Crystal & Space group & Case & Theory & Remark & Result \\
\hline
molybdenum monophosphide (MoP) & P-6m2 & free-standing 0.83 nm diameter [2-1-10] nanowire, 12 atoms/cell, cell formula Mo6P6, 300 K, I ∥ wire axis & RPBE on rescaled r2SCAN geometries & not checked against measurements; functionals differ widely on its moments & G_ball 4.16 G₀; area-specific ballistic conductance G_bal/A 0.596 ×10¹⁵ S/m²; bulk-normalized ballistic conductance per area 0.986; bulk-normalized conductivity (CRTA, same τ as bulk) 0.567; relative contribution of the majority spin channel to the total ballistic conductance 57 % \\
Mo & Im-3m & free-standing 0.6 nm diameter [110] nanowire, 8 atoms per repeat, 300 K, current along the wire & DFT-r2SCAN & not checked against measurements; magnetic here, unlike the bulk, perhaps spuriously; functionals differ widely on its moments; another spin state competes; gapped, so only thermal carriers conduct and the value is very unsure; the k-mesh may miscount a channel & G_ball 0.521 G₀; area-specific ballistic conductance G_bal/A 0.143 ×10¹⁵ S/m²; bulk-normalized ballistic conductance per area 0.125; bulk-normalized conductivity (CRTA, same τ as bulk) 0.0190; proportion of the ballistic conductance G_bal in the spin channel with the higher transmission 50 % \\
rhodium monosilicide (RhSi) & P213 & free-standing 0.59 nm diameter [100] nanowire, 10 atoms/cell, cell formula Rh5Si5, 300 K, I ∥ wire axis & DFT-r2SCAN & not checked against measurements; partly reconstructed from the ideal cut & Sharvin conductance at a Fermi-level offset of -0.2 eV 1.35 G₀; Sharvin conductance at a Fermi-level offset of -0.1 eV 1.01 G₀; Sharvin conductance at a Fermi-level offset of +0.1 eV 1.00 G₀; Sharvin conductance at a Fermi-level offset of +0.2 eV 1.01 G₀ \\
Os & P63/mmc & free-standing 0.87 nm diameter [10-10] nanowire, 20 atoms per repeat, 300 K, current along the wire & DFT-r2SCAN & not checked against measurements; magnetic here, unlike the bulk, perhaps spuriously; functionals differ widely on its moments & G_ball 5.24 G₀; area-specific ballistic conductance G_bal/A 0.686 ×10¹⁵ S/m²; bulk-normalized ballistic conductance per area 0.610; bulk-normalized conductivity (CRTA, same τ as bulk) 0.211; proportion of the ballistic conductance G_bal in the spin channel with the higher transmission 50 % \\